Formula, Symmetry, System, experiment, Method, Remark, Result
(101)-oriented W₃B₂ surface, P4/mbm, slab thickness = 8.4 Å, -, r2SCAN meta-GGA, -, E_surf 3.5 J m⁻²
Sr₂Pt₄Ga₃Sn, P-4m2, -, -, r2SCAN meta-GGA, -, electronic DOS in a window of about ±0.4 eV centered on the Fermi energy 0.457 states/eV per atom
Mo2PtC, P-3m1, "(10-10) surface, 5.0 Å film", -, HSE12s, -, calculated bandgap 0.0 eV
Nb2Mo3S7Se3, -, "neutral S vacancy (site 6 of 7) in a sheet, 30-atom cell", -, HISS, doubtful, conduction band minimum below the vacuum level 6.2 eV
(101)-oriented Nb₄GaGe surface, P4/mcc, slab thickness = 10.0 Å, -, PET-OMAD-S (machine-learned potential), -, E_surf 2.2 J m⁻²
Ca₂GeS₄, P2₁, -, -, rMS-RPBEl, -, calculated max. energy gap near EF 2.889 eV; calculated energy separation between the highest filled and lowest empty states 2.889 eV
RuPt₄, I4/m, "neutral vacancy on the Pt sublattice (VPt), 30-atom simulation cell, Pt-rich chemical potentials", -, HSE06 hybrid DFT, doubtful: it includes the strain energy of another functional's geometry, ΔEf 1.3 eV
Ti₃Ir₂Ge₃, P-62m, "neutral vacancy on the Ge sublattice (VGe), 24-atom host supercell, chemical potentials taken from the elemental phases", -, vdW-DF2, -, ΔEf 1.0 eV
ordered AlTa₀.₅Nb₀.₅O₄, P2, -, -, HSE06 hybrid DFT, -, strong-absorption onset (α = 10 μm⁻¹) 5.308 eV; optical reflectance for 589 nm light 12.77 %; RI at 589 nm 2.112; extinction coefficient k at 589 nm 0.000; RI at 193 nm 2.771; extinction coefficient k at 193 nm 0.894
Al₃InSbTe₃, Immm, -, -, r2SCAN meta-GGA, -, ΔHf -0.2 eV atom⁻¹
ZrNi4Ag, F-43m, "neutral Ag vacancy, 24-atom cell, from the pure elements", -, vdW-DF-C09, doubtful: it includes the strain energy of another functional's geometry, ΔEf 2.4 eV
(010)-oriented CsRb₂LaF₆ surface, C2/m, slab thickness = 10.5 Å, -, DFT (PBEsol), -, VBM depth below vacuum 7.0 eV
V₂Co₂Au, P4/mbm, "neutral Co antisite on the Au site (Co(Au)), supercell size: 30 atoms", -, DFT (PBEsol), -, electronic DOS in a window of about ±0.4 eV centered on the Fermi energy 0.988 states/eV per atom; spin polarization near the Fermi level 0.18 %; cell spin magnetic moment 0.294 μ_B; highest spin magnetic moment among all atomic sites 0.372 μ_B
Hf₂CN, P4/nmm, -, -, MS1, doubtful: it includes the strain energy of another functional's geometry, ΔHf -1.4 eV atom⁻¹
LaGeI, P-3m1, "sheet, 1 layer", -, DFT-LDA, doubtful, electronic DOS in a window of about ±0.2 eV centered on the Fermi energy 0.298 states/eV per atom
CaAu2Al, P63/mmc, "Hf substituting for Ca, 1 in 8", -, DFT (PBEsol), -, electronic DOS in a window of about ±0.4 eV centered on the Fermi energy 0.387 states/eV per atom
MgMnHfSe₄, Imma, "neutral vacancy on the Mn sublattice (VMn), supercell size: 28 atoms", -, DFT (PBEsol), -, spin polarization near the Fermi level 19.77 %; cell spin magnetic moment 5.023 μ_B; highest spin magnetic moment among all atomic sites 4.162 μ_B
TaMn2S6, C2/m, -, -, HSE06 hybrid DFT, -, electronic DOS in a window of about ±0.2 eV centered on the Fermi energy 0.201 states/eV per atom; spin polarization near the Fermi level 70.12 %; highest spin magnetic moment among all atomic sites 3.562 μ_B
(100)-oriented CaNiAgGe surface, P4/nmm, slab thickness = 3.9 Å, -, r2SCAN meta-GGA, -, electronic DOS in a window of about ±0.2 eV centered on the Fermi energy 0.643 states/eV per atom
Nb2PtSi2, P4/mbm, "neutral Si vacancy, 30-atom cell", -, optB86b-vdW, -, electronic DOS in a window of about ±0.4 eV centered on the Fermi energy 0.575 states/eV per atom
ordered In₀.₅Ga₀.₅S₀.₅Te₀.₅, R3m, "sheet, 2 ML", -, HISS, -, calculated min. direct gap 2.048 eV; hole eff. mass (directional harmonic avg.) 3.615 m_e
CrB-type ScGa, -, -, -, HISS, -, calculated bandgap 0.0 eV
MgMoO₄, P4/nbm, -, -, r2SCAN meta-GGA, -, electron effective mass m* 1.38 m_e
(100)-oriented RbKCaH₄ surface, I4mm, slab thickness = 11.0 Å, -, r2SCAN meta-GGA, -, VBM depth below vacuum 4.1 eV
(001)-oriented V surface, Im-3m, slab thickness = 8.9 Å, "V (bcc, Im-3m): mean surface energy = 2.5 J/m²", DFT (PBEsol), -, E_surf 2.7 J m⁻²
(110)-oriented CoAg₃Zn₄ surface, P4/mmm, slab thickness = 8.0 Å, -, r2SCAN meta-GGA, doubtful, spin polarization near the Fermi level -10.16 %
(101)-oriented La₅Ag₄Cu surface, P4/mmm, slab thickness = 14.5 Å, -, HSE06 hybrid DFT, -, electronic DOS in a window of about ±0.2 eV centered on the Fermi energy 0.710 states/eV per atom
ordered W₀.₅Mo₀.₅S₀.₇₅Te₁.₂₅, P3m1, -, -, r2SCAN+rVV10, -, ΔHf -0.4 eV atom⁻¹
Hf₃Nb₂Mo₃C₄, P3m1, -, -, DFT (PBEsol), -, electronic DOS in a window of about ±0.4 eV centered on the Fermi energy 0.697 states/eV per atom
Sc2GeS, R-3m, -, -, PET-OMat-S (machine-learned potential), without LO-TO splitting, ω_max(Γ) 278 cm^-1
Zn₃Ta₂O₈, C2/c, "Au dopant on a Zn site (AuZn) (site 2 of 2), 1 in every 6 substituted", -, BEEF-vdW, doubtful: it includes the strain energy of another functional's geometry, substitution energy E_sub 4.7 eV
Y₂OsNiSi₄, Pm, -, -, HSEsol, -, electronic DOS in a window of about ±0.4 eV centered on the Fermi energy 0.362 states/eV per atom